Calculated properties

- α-aluminium oxide, O$_\text{i}$-Ga$_\text{Al}$ associate, charge +1, spin 1/2, about C1 symmetry, nucleus: Al with 6 O at 1.76 to 1.96 Å, 1.77 Å from the atom with the most spin: HSE06 (remark: the isotropic part lacks core polarization) ²⁷Al isotropic hyperfine coupling constant -17.0 MHz, ²⁷Al dipolar hyperfine coupling b (A$_∥$ = a$_{iso}$ + 2b) 1.83 MHz
- wurtzite AlN (space group P63mc), O on N's site next to Ti on Al's site, charge -1, spin 3/2, about C1 symmetry, nucleus: Al with 3 N at 1.90 to 1.95 Å and 1 O at 1.91 Å, 2.85 Å from the atom with the most spin: r2SCAN on HSE06 geometries (remark: the isotropic part lacks core polarization) ²⁷Al isotropic hyperfine coupling constant 40.2 MHz, ²⁷Al dipolar hyperfine coupling b (A$_∥$ = a$_{iso}$ + 2b) 5.41 MHz